r²SCAN gives cubic Laves phase CaRh2 a DOS at E_F of 1.13 per eV per atom.
r²SCAN predicts that ScNiIrGa (I-4m2) has a DOS at E_F of 0.31 per eV per atom.
r²SCAN gives Ca2Rh3P3 (Immm) a DOS at E_F of 0.31 per eV per atom.
r²SCAN gives Pd5Pt2Cu (I4/mmm) a DOS at E_F of 1.55 per eV per atom.
r²SCAN predicts that Ca11Cu4In9 (Cmmm) has a DOS at E_F of 0.44 per eV per atom.
r²SCAN predicts that Ni5Pt (Amm2) has a DOS at E_F of 1.27 per eV per atom.
r2SCAN+rVV10 predicts that La4AsTe2Se (P2/m) has a DOS at E_F of 0.46 per eV per atom.
r²SCAN predicts that Ti4Ni2Al5 (P2/m) has a DOS at E_F of 0.51 per eV per atom.